First-principles data

Task: estimate the PET-OMat-S (machine-learned potential) result for Hg$_6$SSe$_2$Te$_3$ in P3m1.
Answer: elastic constant C44 11.77 GPa, Poisson's ratio (Hill average) 0.336, longitudinal speed of sound in a polycrystal 2.709 km/s, transverse speed of sound in a polycrystal 1.345 km/s and elastic Debye temperature 139.9 K

Task: estimate the PET-MAD-S 1.6 (machine-learned potential) result for In$_5$NP$_2$As$_2$ in R3m.
Answer: elastic constant C44 26.26 GPa

Task: estimate the SevenNet-l3i5 (machine-learned potential) result for Sr$_2$PNbO$_6$ in P4/mmm.
Answer: elastic constant C44 64.95 GPa

Q: What does SevenNet-0 (machine-learned potential) give for CoNi2Ge6 in P-3m1?
A: The elastic constant C44 is 17.27 GPa.